DFT results

Calculations on Cl on O's site next to Si on Zr's site in monoclinic ZrO2 (P21/c) (charge 0, spin 1/2, on the O site with 3 Zr at a mean 2.09 Å, about C1 symmetry, nucleus: Zr with 6 O at 2.11 to 2.30 Å and 1 Cl at 2.54 Å, with the most spin) with PBEsol on HSE06 geometries (remark: hardly checked against measurements for such a metal; this charge is never the stable one; much of the isotropic part may be the PAW potential's error; the isotropic part is numerically unsure by about 3 MHz; the orbital term is left out, and may be large; the isotropic part lacks core polarization) yield an a_iso(⁹¹Zr) of 34.0 MHz.